{"compound": "rutile GeO2", "method": "DFT-HSE06", "calculated bandgap energy [eV]": 3.6, "lab value": "optical gap 5.35 eV (rutile, direct-allowed transition)"}
{"compound": "Ru2Si2Sm", "space_group": "Pnma", "method": "DFT-r2SCAN", "incompressibility [GPa]": 164}
{"compound": "AlCl8Pa", "space_group": "I-4", "method": "DFT-r2SCAN", "formation energy per atom [eV per atom]": -2.0}
{"compound": "AgFSSr", "space_group": "P4/nmm", "method": "r2SCAN+rVV10", "average volume per atom [Å3/atom]": 19}
{"compound": "La2TiO5", "space_group": "Pnma", "system": "(010) surface, slab: large", "method": "the study of adsorption in HSE06+D4 (starting from r2SCAN's structures)", "adsorption energy E_ads of OH calculated using HSE06 with the D4 dispersion correction [eV]": 1.85}
{"compound": "In6IrLi9MgPd7", "space_group": "P2", "method": "r2SCAN+rVV10", "G [GPa]": 25, "Young's modulus E [GPa]": 69}
{"compound": "CdInSbTe", "space_group": "R3m", "method": "HSE06+D3", "formation energy per atom [eV per atom]": -0.3}
{"compound": "Cl2Si", "space_group": "Cmcm", "method": "r2SCAN+rVV10", "net magnetic moment μ [μB/atom]": 0.0}
{"compound": "LiO3Sb", "space_group": "Pnna", "system": "(011)-oriented surface, against: InP", "method": "band alignment (HSE06, as a correction to r2SCAN+rVV10)", "remark": "from the mean of two faces 1.9 eV apart; about 0.9 eV less on a face of like energy", "conduction-band discontinuity with respect to InP (HSE06 hybrid functional, lowest-energy surface) [eV]": 0.54, "minimum band offset relative to InP (HSE06) [eV]": 0.54}
{"compound": "Co7GeF16", "space_group": "Pm", "method": "r2SCAN+U", "G [GPa]": 23, "Young's modulus E [GPa]": 62}
{"compound": "FeMgN4Si2", "space_group": "P21", "method": "DFT-HSE06", "calculated bandgap energy [eV]": 3.7}
{"compound": "Mg2Si2TeY2", "space_group": "R-3m", "method": "r2SCAN+rVV10", "net magnetic moment μ [μB/atom]": 0.0}